The (010) face of NiPt2Si6 (#71) (sites: 2) was studied in the study of adsorption in the RPA (on RPBE's orbitals and structures), where its RPA site energy difference for adsorbed H (atop minus most favorable other site) equals 0.07 eV and its RPA energy of atop CO relative to its most stable non-atop site equals -0.31 eV.